Calculated properties

Q: What does DFT (PBEsol) give for nickel monosilicide in #65?
A: The average DOS within approximately ±0.4 eV of the Fermi level is 0.339 states/eV per atom.

Task: estimate the DFT (PBE) result for hcp Ni in P63/mmc (no spin) (remark: doubtful).
Answer: average DOS within approximately ±0.4 eV of the Fermi level 2.291 states/eV per atom

Task: estimate the DFT (PBE) result for Sn2CuAg5 in #11.
Answer: average DOS within approximately ±0.4 eV of the Fermi level 0.253 states/eV per atom

Task: estimate the r²SCAN+SOC result for ordered W0.25Mo0.75N in #186 (5 GPa).
Answer: average DOS within approximately ±0.4 eV of the Fermi level 0.366 states/eV per atom

Q: What does SCAN give for NbV2TiO8 in #35?
A: The average DOS within approximately ±0.4 eV of the Fermi level is 0.259 states/eV per atom, the near-E_F spin polarization is 99.38 % and the highest spin moment of any atom is 1.473 μ_B.

Task: estimate the TPSS result for NbTaTiC3 in #164 (0% unlike-species pairs, P-3m1 ordering).
Answer: average DOS within approximately ±0.4 eV of the Fermi level 0.308 states/eV per atom

Q: What does DFT (PBEsol) give for platinum diantimonide in #205 (using the PtBi2 cell parameters)?
A: The average DOS within approximately ±0.4 eV of the Fermi level is 0.275 states/eV per atom.

Q: What does PBE+D3(BJ) give for Mo2WNbS8 in #25 (3 GPa) (remark: doubtful)?
A: The average DOS within approximately ±0.4 eV of the Fermi level is 0.238 states/eV per atom.

Task: estimate the rSCAN result for PtSSe in #156.
Answer: average DOS within approximately ±0.4 eV of the Fermi level 0.176 states/eV per atom

Q: What does r²SCAN+SOC give for Cd3Hg3STe5 in #47 (6 GPa)?
A: The average DOS within approximately ±0.4 eV of the Fermi level is 0.292 states/eV per atom.

Task: estimate the DFT (PBEsol) result for CrNb4TaN6 in #156.
Answer: average DOS within approximately ±0.4 eV of the Fermi level 0.303 states/eV per atom

Q: What does DFT (PBE) give for Zr2CoNaH11 in #12?
A: The average DOS within approximately ±0.4 eV of the Fermi level is 0.156 states/eV per atom.